Calculated properties

Within PBE+D3(BJ), HfSeTe [P3m1] (+1% uniaxial strain along [11-20]) is found to have a V/N of 26.5 Å3/atom. AlB3N4 [#25] (external pressure of 3 GPa) was studied in rev-vdW-DF2, where its V/N equals 9.1 Å3/atom. Within SCAN, YSc [P-6m2] is found to have a V/N of 28.9 Å3/atom. SrTaNb2O6 [#38] (uniaxial strain ∥ [001]: +1.6%) was studied in SevenNet-l3i5 (machine-learned potential), where its V/N equals 13.3 Å3/atom.